Computed values

compound; symmetry; system; functional; remark; result
NiAl; Pm-3m, #221; Ru substituting for Ni at the (112) antiphase boundary, with a shift of 1/2[11-1]; r²SCAN; -; "Bader charge on Ru at the site closest to the fault plane -3.01 e; nearest-neighbour distance of Ru at the site closest to the fault plane 2.511 Å; Q_Bader(Ru), far from the fault -3.13 e; distance between Ru and its closest neighboring atom, far from the fault 2.515 Å; V_rel (far from the fault) 3.6 Å³"
diamond-cubic Ge; Fd-3m, #227; tungsten at an interstitial site; r2SCAN with HSE06 band edges; "a lower state may be missing; this method missed its lab check"; "maximum stable charge state 1 e; minimum stable charge q_min 0.00 e"
monoclinic (P21/c) Hf0.5Zr0.5O2 with Al on 6.25% of the cation sites and compensating vacancies on 1.56% of the O sites; -; clamped to the polar phase's (001) plane at -1% biaxial strain, in its own lowest orientation, one quasi-random Hf15Zr15Al2O63 cell; GGA-PBEsol; not checked against measurements; "mean static dielectric constant at fixed strain 18.7; ε_⊥ at constant strain (long axis ∥ film normal, twofold axis in the film plane) 16.1; ⟨ε_∞⟩ 5.04; lowest principal static κ at fixed strain 15.7; intermediate principal component of the static permittivity tensor (clamped) 19.8; largest principal static relative permittivity ε^S 20.6"
polar orthorhombic (Pca21) ZrO2 with Mg on 3.12% of the cation sites and compensating vacancies on 1.56% of the O sites; -; (001) film at +1% biaxial strain, one quasi-random Zr31MgO63 cell; r2SCAN+rVV10; -; "average Born effective charge of Mg 2.27 e; average Born effective charge of Zr 5.34 e; average Born effective charge of O -2.66 e"
gas-phase DI channel e⁻ + IrFCl → 2e⁻ + IrF⁺ + Cl; -; -; PBE0-D3(BJ)//ωB97X-D3(BJ); not checked against measurements; thermodynamic threshold energy at 0 K 13.49 eV
single gas-phase pair of neutral P and Xe atoms; -; lowest electronic state found, head-on collision, by centre-of-mass energy; scalar-relativistic PBE0; not checked against measurements; "distance of closest approach at 1000 eV 0.576 Å; distance of closest approach at 3000 eV 0.3856 Å"
polar orthorhombic (Pca21) Hf0.5Zr0.5O2 with Ti on 6.25% of the cation sites; -; (001) film at +1% biaxial strain, one quasi-random Hf15Zr15Ti2O64 cell, uniform polarization reversal with oxygen crossing the cation planes, through Pbcm; GGA-PBEsol; "the same calculation in r2SCAN+rVV10 missed its lab check; real films switch at far lower fields"; "intrinsic coercive field from max. dE/dP along the path, forward switching 15.1 MV/cm; intrinsic switching field from the maximum slope of the energy path, backward 15.2 MV/cm"
RuAl; Pm-3m, #221; vanadium substitutional on aluminum; r²SCAN; not checked against measurements; "E_f − E_f,min for V sites, Ru-rich limit bounded by zero native defect formation energy 0.00 eV; E_f − E_f,min for V sites, Al-rich limit bounded by zero native defect formation energy 0.00 eV; relative formation energy of V (most stable site = 0) at chemical potentials midway between the two limits 0.00 eV"
gas-phase reaction Ru(CH2CHCH2)2(cod) → Ru(cyclo[CH2CH2CHCHCH2CHCHCH])(CH2CHCH2) + CH3CHCH2; -; cod: 1,5-cyclooctadiene; r2SCAN+rVV10//PBE0-D3(BJ); the same calculation in ωB97M-V missed its lab check on main-group barriers; activation enthalpy at 298 K (one step) 241.1 kJ/mol
amorphous HfO2 with 6.7 OH per nm²; -; "reaction O-H* + HfI4 → O-HfI3* + HI at a full inhibitor layer of bis(dimethylamino)dimethylsilane (bound by SiMe2(NMe2)2 + H* → SiC4H12N* + C2H7N; 1.7 per nm²), less one molecule per cell,, 1.19 nm² cell, gas at 10 Pa"; transition-state theory on rev-vdW-DF2//r2SCAN+rVV10; "not checked against measurements; from a constrained structure, not a true saddle; one patch of a glass that a learned potential made; other bonds change too; the top may be a constrained point on the way into the layer; with estimated vibrations"; log10 of the rate constant of the reverse reaction in s⁻¹ at 250 °C 2.0
Cl loss from cyclic CH(SiCl3)CHCHCHCH* to cyclic CH(SiCl2)CHCHCHCH* and adsorbed Cl on Si-terminated Mo3Si(110); -; -; optB88-vdW//rev-vdW-DF2; not checked against measurements; reaction energy with each species adsorbed separately -1.39 eV
gas-phase dissociative electron attachment e⁻ + Ga(allyl)Me → Ga(allyl)⁻ (rearranged) + CH3; -; -; r2SCAN-D4//ωB97X-D3(BJ); not checked against measurements; thermodynamic threshold energy at 0 K 0.99 eV
β-Ga2O3; -; hydrogen–oxygen complex (H_i–O_i), charge +1, at a 3-fold site of O, C1 symmetry, local vibrational mode: the 2nd highest of 4, a bend or wag of H across its bond to O; r²SCAN; -; proportion of the vibrational mode's kinetic energy localised on the hydrogen of the defect 0.96
clean copper (100) surface; -; ordered monolayer of the thiol C18H38S (R-SH → RS* + ½ H2, R = octadecyl), 4.51 molecules per nm², 2 per cell; r2SCAN+rVV10 on rev-vdW-DF2 geometries; "this kind of calculation missed its lab check; without the metal adatoms that real thiolates bind; such changes were mostly too negative"; change in work function after coating (Δφ) -1.96 eV
CCH2CH2CCCHCHC(a) → CCH2CH2C(a) + CCHCHC(a) on the ruthenium (0001) surface; -; -; harmonic transition-state theory on optB88-vdW//rev-vdW-DF2; the same calculation in rev-vdW-DF2 missed its lab check on barriers; "log10 of the forward rate constant in s⁻¹ at 200 °C 5.8; log10 of the forward rate constant in s⁻¹ at 300 °C 7.1; log10 of the forward rate constant in s⁻¹ at 400 °C 8.1; log₁₀(k_−1/s⁻¹), reverse step, per site with θ = 1 for each reacting adsorbate, T = 300 °C 2.8"
reaction Ni(Cp)* + H* → Ni* + CpH* on Ni(111); -; -; rev-vdW-DF2; "this method missed its lab check; a lower path, on which other bonds change too, may exist; only an estimate, as no saddle converged"; energy barrier measured from the isolated adsorbed reactants 1.34 eV
fcc Ir; Fm-3m, #225; platinum substitutional; r²SCAN; the same calculation in PBEsol missed its lab check; "V_rel 1.0 Å³; dE_f/dε for biaxial strain in the (111) plane, tension positive -36 meV/%; strain coefficient of the formation energy for uniaxial stress along [100], tension positive -11 meV/%"
(101) surface of α-cristobalite SiO2 with a single-silanol density of 4.9 nm⁻²; -; "C atom (in C5H14InO; bonded to 3 H and C; one of 2 alike) of reacted InMe2(OiPr) (turned into C5H14InO (with H from the slab, on O)), coverage 0.61 per nm²"; r2SCAN+rVV10; other products may be lower; "bond length d(C-H) 1.09 Å; d_C-C 1.52 Å; z coordinate relative to the highest non-hydrogen atom of the slab without adsorbate 1.6 Å"
C7H5N2⁻ binding to [Fe(H2O)6]³⁺ in water (giving [Fe(C7H6N2)(OH)(H2O)4]²⁺ + H2O); -; ligand, in any protonation state: benzimidazole; ωB97M-V/C-PCM//B3LYP-D4 with no outer waters; the same calculation in ωB97M-V/SMD missed its lab check; common logarithm of the equilibrium binding constant at 25 °C 35.7
reaction Si3H8* → SiH3SiH2* + SiH3* on Si-terminated tetragonal MoSi2(112) precovered with 12.1 O per nm²; -; 1.24 nm² cell; r2SCAN+rVV10//rev-vdW-DF2; "the same calculation in rev-vdW-DF2 missed its lab check on clean surfaces' barriers; the surface itself rearranges; the layer has a lower arrangement that the search missed; may include a further rebuilding of the surface; a lower path, on which other bonds change too, may exist; only an estimate, as no saddle converged"; "activation energy from the adsorbed reactant 1.34 eV; E_a of the reverse step, with the products adsorbed apart as the reference 1.42 eV"
Li2Pd; P6/mmm, #191; -; r2SCAN + spin-orbit coupling; "not checked against measurements; the lattice has imaginary phonons at 295 K in one or more functionals"; "ballistic conductance per unit area across the (0001) plane 0.829 ×10¹⁵ S/m²; ballistic conductance per unit area across the (10-10) plane 0.412 ×10¹⁵ S/m²; ballistic conductance per unit area across the (11-20) plane 0.398 ×10¹⁵ S/m²; ballistic conductance per unit area across the (10-11) plane 0.715 ×10¹⁵ S/m²; ⟨G/A⟩ in the ballistic limit, averaged over all plane normals 0.586 ×10¹⁵ S/m²"
H-terminated Si(110) (one H per surface Si atom); -; recoil ejection of SiH from the surface, kick 25° from the outward normal at a random open azimuth to the group SiH as a whole, which has 3 Si-Si bonds to the surface and whose Si lies 1.22 Å below the highest atom, 1.25 nm² cell at 0 K, one trajectory after a recoil of 11.61 eV; r2SCAN molecular dynamics; -; "local moment μ(SiH) (within atomic spheres, t = 7.28 fs) 0.00 μ_B; local moment μ(SiH) (within atomic spheres, t = 13.63 fs) 0.00 μ_B; local moment μ(SiH) (within atomic spheres, t = 21.46 fs) 0.22 μ_B; local moment μ(SiH) (within atomic spheres, t = 30.11 fs) 0.44 μ_B; local moment μ(SiH) (within atomic spheres, t = 40.53 fs) 0.05 μ_B; local moment μ(SiH) (within atomic spheres, t = 53.05 fs) 0.03 μ_B"
HF on H-terminated 4H-SiC(0001), all top-layer Si dangling bonds capped by H; -; coverage 1.02 per nm², intact; r2SCAN+rVV10; not checked against measurements; adsorption energy, defined as E(adsorbate/surface) − E(surface) − E(free adsorbate) -0.11 eV
aqueous conversion of [Ti(C6H6NO6)(OH)(H2O)] (distorted octahedral, singlet, ligand bound by 1 amine N and 3 carboxyl O) to [Ti(C6H7NO6)(OH)2] (octahedral, singlet, ligand bound by 1 amine N and 3 carboxyl O, protonated at carboxyl O); -; "balanced by liquid water; ligand, in any protonation state: nitrilotriacetate"; ωB97M-V/SMD//B3LYP-D4 with no outer waters; not checked against measurements; standard free energy change ΔG° at 25 °C 8.6 kJ/mol